α-quartz SiO2 (P3_221, trigonal), Zn_Si center, charge -2, atom: O with 1 Si at 1.56 Å and 1 Zn at 1.92 Å, 1.9 Å from the defect by PBEsol ΔSCF on r2SCAN geometries (remark: such values missed their lab check) => O 1s XPS chemical shift relative to the defect-free host -4.13 eV
bare Si(100), with buckled dimers (p(2×2)), band of the antisymmetric deformation of CH3 bonded to Si (6 modes per cell) at the reacting site after the step SiMe3Cl → SiMe3* + Cl*, 1.2 nm² cell by rev-vdW-DF2 (remark: not checked against measurements; the product may have lower forms) => infrared intensity per cell for polarization perpendicular to the surface 4.0 km/mol
wurtzite Al0.75Sc0.25N with Mg on 6.25% of the cation sites and compensating vacancies on 2.08% of the N sites, fully relaxed, one Al33Sc12Mg3N47 SQS, uniform switching through the layered hexagonal (P6_3/mmc) structure by r2SCAN+rVV10 => cell volume per cation at the saddle point 21.75 Å3, c/a ratio at the saddle point 1.299, calculated E_g (at the transition state) 0.84 eV
short-circuited Co(0001)/Hf0.5Zr0.5O2(111)/Co(0001) capacitor with a polar Pca2_1 film, cation-ordered monodomain film of 6 cation layers, hcp Co electrodes strained to the film lattice, sharp interfaces, P relative to cubic fluorite by r2SCAN+rVV10 (remark: not checked against measurements) => ratio of the out-of-plane polarization in the middle of the film to that of the bulk 99 %
CrO2Cl2 adsorbate on the clean (111) surface of copper, molecular adsorbate, areal density 1.14 nm⁻² by r2SCAN+rVV10 => Bader net charge on the adsorbed molecule or its fragments -1.25 e, Δφ upon adsorption 0.42 eV, absolute Hirshfeld spin moment of the adsorbate 1.91 μ_B
Ag (Fm-3m, cubic), free-standing [100] NW (diameter 1.55 nm), 45 atoms per unit cell by r²SCAN => mean change in bond length after relaxation, relative to the as-cut structure -0.8 %, maximum internuclear distance across the wire 14.5 Å
LaNiIn (P-62m, hexagonal), r2SCAN-optimized geometry by GGA-PBEsol => Fermi velocity averaged over the Fermi surface 3.19 ×10⁵ m/s
bare (110) face of tungsten, reaction [CH2O]* + Mo(NtBu)2(NMe2)2 → NMe2* + [CH2O]Mo(NtBu)2(NMe2)* (Mo(NtBu)2(NMe2)2 = bis(tert-butylimido)bis(dimethylamido)molybdenum) at a full inhibitor layer of trimethoxy(propyl)silane (bound by Si(nPr)(OMe)3 → SiC5H13O2* + CH2O* + ½ H2; 2.0 per nm²), at a gas pressure of 10 Pa, in a 1.48 nm² simulation cell by transition-state theory on optB88-vdW//r2SCAN+rVV10 (remark: not checked against measurements; an unconfirmed saddle; the product can fall back, so it assumes a further step that takes 1 s; with estimated vibrations) => log10(net TOF / s⁻¹) at 150 °C, without competing reactions -29.3, log10(net TOF / s⁻¹) at 250 °C, without competing reactions -27.5, log10(net TOF / s⁻¹) at 350 °C, without competing reactions -26.2
SiCl4 adsorbed on bare bixbyite-structured Y2O3(111), molecular adsorbate, areal density 0.52 nm⁻² by r2SCAN+rVV10 (remark: at best metastable, as a reacted form is lower in r2SCAN+rVV10) => shortest bond length between an Cl atom of the adsorbate and an Y atom of the surface 3.07 Å, maximum adsorption-induced Si–Cl bond length change 0.019 Å
Ge-I, V_Ge–Sb_Ge pair, total magnetic moment 1 μB for q = -2 and 0 μB for q = -3 by HSE06 + one-dimensional multiphonon theory (remark: less sure for a partly filled level; depends on the cell's size; other routes probably dominate; such values missed their lab check badly, and real capture can be far faster) => σ_n (direct multiphonon, 300 K, q = -2) 1.3e-18 cm², σ_n (direct multiphonon, 150 K, q = -2) 2.5e-20 cm², σ_n (direct multiphonon, 450 K, q = -2) 6.4e-18 cm², electron trapping coefficient at 300 K via direct multiphonon emission, trap charge state -2 prior to capture 3.3e-11 cm³/s, activation energy of the electron capture cross-section near 300 K, charge state -2 0.12 eV
bare TiN(100), reaction acetone → C3H6O* (in which its C bonds to the surface's N), 1.16 nm² cell by r2SCAN+rVV10 (remark: not checked against measurements) => ΔE_rxn (separated reactants → adsorbed products) -0.85 eV
non-crystalline In–Ga–Zn oxide with [In]:[Ga]:[Zn] = 1:1:2, O atom (bonded to 2 In and 2 Zn; 3.99 Å from the defect) at interstitial H (charge +1; as a hydroxyl; nearest metals Ga at 2.4 Å, Zn at 2.5 Å, Ga at 3.2 Å, In at 3.3 Å and In at 3.6 Å) by r²SCAN (remark: not checked against measurements; a learned potential made the glass; without the cell's charged background, about 0.2 eV higher per unit of positive charge; with the core hole its sign may differ) => ΔE_B(O 1s, initial state) with respect to the pristine-film O average -0.04 eV, initial-state ΔBE(O 1s) vs. the same atom without the defect 0.12 eV
gas-phase reaction YCl3(OMe2) → YCl3 + Me2O by CCSD(T)//PBE0-D3(BJ) (remark: not checked against measurements) => ΔH_diss(298 K) of the bond 142.5 kJ mol⁻¹
gas-phase ion-pair formation e⁻ + Si(OMe)2(OEt) → Si(OMe)(OEt)⁺ + OCH3⁻ + e⁻ by B2GP-PLYP-D3(BJ)//ωB97X-D3(BJ) (remark: not checked against measurements) => thermodynamic energy threshold E_thr at 0 K 9.67 eV
aqueous Si–H cleavage reaction between H3PO4 and Si(OSiH3)3-H (a molecular model of the native oxide layer on Si), associative pathway, 3 additional explicit waters, etchant concentration 1 mol/L by B3LYP-D4/C-PCM (remark: this method missed its lab check) => Gibbs free energy increase at 25 °C between the two points that define the ωB97M-V barrier 112.1 kJ mol⁻¹
adlayer of (CH3)3CN on the Si-terminated (110) surface of Mo3Si, simulation cell of 1.35 nm² in the surface plane by r2SCAN+rVV10//rev-vdW-DF2 (remark: not checked against measurements; the surface itself rearranges; a forced packing, past saturation) => adlayer energy of formation normalized per adsorbate, 4.4 adsorbates per nm², reference gases CH4, NH3 and H2 3.38 eV, adlayer energy of formation normalized per adsorbate, 5.2 adsorbates per nm², reference gases CH4, NH3 and H2 4.11 eV